OFR2 predicts that the Ti-Co-Ni-Al compound Ti₂Co₅NiAl₄ in I4/mmm, #139 (+1% [001] uniaxial strain) has an electronic DOS in a window of about ±0.4 eV centered on the Fermi energy of 0.701 states/eV per atom.
r²SCAN+D3(BJ)-ATM gives Ba₂SrCu₃As₃ (barium strontium copper arsenide) in R32, #155 (+1% [112̄0] uniaxial strain) an electronic DOS in a window of about ±0.4 eV centered on the Fermi energy of 0.214 states/eV per atom, a strain-induced change in total energy of 0.820 meV/atom and a σ_uniaxial (tensile > 0) of 1.149 GPa.
GGA-PBEsol gives the Fe-Co-Mn compound Fe₂CoMn₃ in P2/m, #10 (under an applied pressure of 12 GPa) an electronic DOS in a window of about ±0.4 eV centered on the Fermi energy of 1.238 states/eV per atom and a maximum local spin moment of 0.979 μB.
LDA gives TaFeTe₂ (tantalum iron telluride) in P3m1, #156 (moments aligned in the same direction) an electronic DOS in a window of about ±0.4 eV centered on the Fermi energy of 0.720 states/eV per atom, a near-EF spin polarization of -30.41 % and a maximum local spin moment of 0.662 μB.
HSE12 predicts that Mn₃NP in Cmcm, #63 (ferromagnetic) has an electronic DOS in a window of about ±0.4 eV centered on the Fermi energy of 0.183 states/eV per atom, a near-EF spin polarization of 76.33 % and a maximum local spin moment of 4.238 μB.
rev-vdW-DF2 predicts that 1T'-MoTe₂ (under an applied pressure of 2 GPa) has an electronic DOS in a window of about ±0.4 eV centered on the Fermi energy of 0.387 states/eV per atom.
AM05 gives NbSTe in F4̄3m, #216 (at the lattice parameters of PtSTe) an electronic DOS in a window of about ±0.4 eV centered on the Fermi energy of 0.672 states/eV per atom.
LDA predicts that RuO₃ (ruthenium oxide) in R3̄c, #167 has an electronic DOS in a window of about ±0.4 eV centered on the Fermi energy of 0.721 states/eV per atom.
GGA-PBEsol predicts that YBa₂Ag₃O₆ (yttrium barium silver oxide) in P4/mmm, #123 (remark: doubtful) has an electronic DOS in a window of about ±0.4 eV centered on the Fermi energy of 0.113 states/eV per atom.
MS0 gives TaTi₄S₇Se₃ in P3m1, #156 an electronic DOS in a window of about ±0.4 eV centered on the Fermi energy of 0.296 states/eV per atom.
rev-vdW-DF2 predicts that Hf₃Ti₂S₅Se₅ in Cm, #8 has an electronic DOS in a window of about ±0.4 eV centered on the Fermi energy of 0.234 states/eV per atom.
LDA gives Hf₄GaO₈ (hafnium gallium oxide) in F4̄3m, #216 (-1% biaxial strain parallel to (001)) an electronic DOS in a window of about ±0.4 eV centered on the Fermi energy of 0.223 states/eV per atom.
MS2 predicts that AgBiTe₂ (silver bismuth telluride) in P4/mmm, #123 has an electronic DOS in a window of about ±0.4 eV centered on the Fermi energy of 0.453 states/eV per atom and an energy per atom referenced to the R3̄m structure of 104.1 meV/atom.
r²SCAN gives ZnCu2Al2Se6 in P1 an electronic DOS in a window of about ±0.4 eV centered on the Fermi energy of 0.468 states/eV per atom.
GGA-PBEsol predicts that TiIn₃C₃ (titanium indium carbide) in P6₃/mmc, #194 (at the lattice parameters of ScIn₃C₃) has an electronic DOS in a window of about ±0.4 eV centered on the Fermi energy of 0.423 states/eV per atom, a near-EF spin polarization of 44.30 %, a GH of 31.88 GPa, a VRH Young's modulus of 86.92 GPa, a C11 of 174.8 GPa and a C12 of 135.0 GPa.
r²SCAN gives the Fe-Au-Zn compound FeAu₉Zn₂ in P4/mmm, #123 an electronic DOS in a window of about ±0.4 eV centered on the Fermi energy of 0.429 states/eV per atom, a near-EF spin polarization of -24.61 % and a maximum local spin moment of 3.231 μB.
LDA predicts that TaRe₃Se₆Te₂ in P6̄m2, #187 has an electronic DOS in a window of about ±0.4 eV centered on the Fermi energy of 0.841 states/eV per atom and a maximum local spin moment of 0.001 μB.
r²SCAN gives the Ir-Mn compound IrMn in P4/mmm, #123 an electronic DOS in a window of about ±0.4 eV centered on the Fermi energy of 1.105 states/eV per atom, a GH of 115.2 GPa, a VRH Young's modulus of 282.9 GPa, a maximum local spin moment of 3.454 μB, a ν_VRH of 0.227 and a polycrystalline longitudinal sound velocity of 4.665 km/s.
LDA predicts that Hf3TiC2S2 in P-3m1 (P-3m1 order with 20% unlike pairs) has an electronic DOS in a window of about ±0.4 eV centered on the Fermi energy of 0.237 states/eV per atom.
GGA-PBEsol predicts that VCrC (vanadium chromium carbide) in P3̄1m, #162 (at the lattice parameters of VCrN) has an electronic DOS in a window of about ±0.4 eV centered on the Fermi energy of 0.695 states/eV per atom.
HSE06 predicts that FeNi₇B₄ (iron nickel boride) in Cmm2, #35 has an electronic DOS in a window of about ±0.4 eV centered on the Fermi energy of 0.238 states/eV per atom, a near-EF spin polarization of -11.49 % and a maximum local spin moment of 3.031 μB.
GGA-PBEsol predicts that Sr2Cr3As2O2 in I4/mmm (spins ferromagnetic) has an electronic DOS in a window of about ±0.4 eV centered on the Fermi energy of 0.733 states/eV per atom and a near-EF spin polarization of 32.39 %.
MS0 predicts that Fe₂Au₅Si (iron gold silicide) in Pbam, #55 (remark: not the ground state) has an electronic DOS in a window of about ±0.4 eV centered on the Fermi energy of 0.387 states/eV per atom, a near-EF spin polarization of -21.03 % and a maximum local spin moment of 2.934 μB.
MGGAC predicts that the U-Sn compound USn₃ in P4/mmm, #123 has an electronic DOS in a window of about ±0.4 eV centered on the Fermi energy of 0.509 states/eV per atom and a maximum local spin moment of 2.545 μB.